DFT results

r²SCAN+rVV10 with HSE06 band edges gives an aluminum vacancy (V$_{Al}$) in Ag$_2$InAlSe$_4$ (No. 82) (remark: further charges may be stable) a transition level above valence band (0/-1) of 0.70 eV, a transition level below conduction band (0/-1) of 0.91 eV, a transition level above valence band (-1/-2) of 1.01 eV, a transition level below conduction band (-1/-2) of 0.59 eV, a transition level above valence band (-2/-3) of 1.44 eV and a transition level below conduction band (-2/-3) of 0.17 eV.